DFT results

[DFT-r2SCAN] Co3Mn2Si (space group P6_3/mmc), in the Ti2Co3Si lattice: mean distance to the nearest neighbour = 2.425 Å, mean distance from the Mn site to its 16 nearest neighbours = 2.770 Å
[DFT-PBEsol] ordered Hf2Fe2CuRhAl0.5In1.5 (space group Fmm2), biaxially strained by +1% in the (001) plane, cell otherwise fixed: mean distance to the nearest neighbour = 2.650 Å, shortest distance from Al to its first shell of neighbours = 2.583 Å, longest distance from Al to its first shell of neighbours = 2.651 Å